gas-phase dissociation YH(NMe2)2 → YH(NMe2) + NMe2 by B2GP-PLYP-D3(BJ)//ωB97X-D3(BJ) (remark: not checked against measurements) => bond dissociation energy at 0 K 3.73 eV